Calculated properties

formula & space group & system & theory & remark & result \\
\hline
InBN2 & P-4m2 & -1% biaxial strain in the (001) plane & GGA-PBEsol & doubtful & mean electronic relative permittivity 8.732; mean lattice thermal conductivity at 300 K 47.64 W/(m K); lattice thermal conductivity across the c axis at 300 K 52.94 W/(m K); lattice thermal conductivity along the c axis at 300 K 37.03 W/(m K); mean lattice thermal conductivity at 300 K with a single isotope of each element 48.23 W/(m K); long-wavelength refractive index (mean over directions) 2.955 \\
cubic ordered K₀.₂₅Li₀.₇₅I & Pm-3m & - & GGA-PBEsol & - & mean electronic relative permittivity 3.777; long-wavelength refractive index (mean over directions) 1.944; birefringence (extraordinary less ordinary index) 0.000 \\
cubic ordered Rb₀.₂₅Li₀.₇₅I & Pm-3m & - & GGA-PBEsol & - & mean electronic relative permittivity 3.663; long-wavelength refractive index (mean over directions) 1.914; birefringence (extraordinary less ordinary index) 0.000 \\
trigonal GaBPSb & P3m1 & - & GGA-PBEsol & doubtful & mean electronic relative permittivity 11.44; long-wavelength refractive index (mean over directions) 3.382 \\